Calculated properties

tetragonal Nb₄GaGe in #124, (101) surface plane, 4.0 Å film by GGA-PBEsol => WF 4.35 eV
Sc5Au4In in P4/mmm, (101) surface, 13.2 Å film by HSE => WF 3.65 eV
cubic Cs₂KNiF₆ in #225, barium atom occupying a cesium lattice site (Ba_Cs), 1 in 8 by r2SCAN+rVV10 => density of states N(E) averaged over approximately E_F ± 0.4 eV 0.446 states/eV per atom, electron spin polarization in an energy window around E_F -53.55 %, total spin moment per cell 10.99 μ_B, largest local magnetic moment (spin contribution) 2.111 μ_B
tetragonal Cs₃CdCl₅ in #140, indium atom occupying a cadmium lattice site (In_Cd), 1 in 4 by HLE16 => total spin moment per cell 1.006 μ_B, largest local magnetic moment (spin contribution) 0.440 μ_B
α-trimagnesium dinitride, indium atom occupying a magnesium lattice site (In_Mg), 1 in 24 by r²SCAN => lattice parameter a 9.979 Å, mean distance between the dopant and its 4 nearest neighbours 2.245 Å, change in average atomic volume 1.878 %
tetragonal RbSrSb in #129 by GGA-PBEsol => lowest zone-center optical phonon frequency (negative if imaginary) 30.10 cm^-1
HfZrAl4 in F-43m by HSE => density of states N(E) averaged over approximately E_F ± 0.4 eV 0.248 states/eV per atom
orthorhombic SnPtO₄ in #65, (100) surface plane, 6.5 Å film by HSE => VBM depth below vacuum 7.67 eV